DFT results

Within r2SCAN+D3(BJ)-ATM, a neutral O interstitial defect in Ga2Zn3Sr (P6/mmm, #191) (36-atom supercell, elemental reference states) (remark: doubtful: it includes the strain energy of another functional's geometry) is found to have a ΔEf of -3.04 eV.
Within LDA, a neutral vacant vanadium site in VTiO4 (Pmc21, #26) (24-atom supercell, elemental reference states) (remark: doubtful: it includes the strain energy of another functional's geometry) is found to have a ΔEf of 6.65 eV.
Within PBEsol, a neutral vacant Zr site (site 3 of 4) in Zr4Pb3CaO12 (P1, #1) (40-atom supercell, elemental reference states) is found to have a ΔEf of 12.38 eV.
Within PBEsol, a neutral vacant Zr site (site 1 of 2) in Pt4Zr3Sb4 (I-42m, #121) (33-atom supercell, elemental reference states) is found to have a ΔEf of 4.74 eV.
A neutral vacant As site (site 2 of 3) in AuPd3Ca2As4 (P-4m2, #115) (40-atom supercell, elemental reference states) was studied in r2SCAN+SOC (remark: doubtful: it includes the strain energy of another functional's geometry), where its ΔEf equals 0.88 eV.
Within r2SCAN, a neutral vacant Cd site (site 4 of 6) in Cd6STe5 (P3m1, #156) (36-atom supercell, elemental reference states) is found to have a ΔEf of 2.84 eV.
A neutral vacant Sc site (site 2 of 2) in Sc2SeS (R3m, #160) (52-atom supercell, elemental reference states) was studied in r2SCAN+D3(BJ), where its ΔEf equals 2.14 eV.
Within HSE06, a neutral In vacancy (site 4 of 4) in CaCu4In8 (C2/m) (26-atom cell, from the pure elements) (remark: doubtful: it includes the strain energy of another functional's geometry) is found to have a ΔEf of -0.06 eV.
Within vdW-DF-C09, a neutral Ta-on-Te antisite (next to 3 Ta) in TaHfS2Te2 (P3m1, #156) (24-atom supercell, elemental reference states) (remark: doubtful: it includes the strain energy of another functional's geometry) is found to have a ΔEf of 3.01 eV.
A neutral Sb-on-As antisite (next to 3 Ga and 1 In) in Ga3InAs3Sb (Pm, #6) (32-atom supercell, elemental reference states) was studied in PBEsol, where its ΔEf equals 0.30 eV.
A neutral vacant Cd site in CdMg3CsAs3 (Pmm2, #25) (32-atom supercell, elemental reference states) was studied in HSE06 (remark: doubtful: it includes the strain energy of another functional's geometry), where its ΔEf equals 2.70 eV.
A neutral N interstitial defect in ZnAu2Ni (P4/mmm, #123) (32-atom supercell, elemental reference states) was studied in PET-OMat-S (machine-learned potential), where its ΔEf equals 1.73 eV.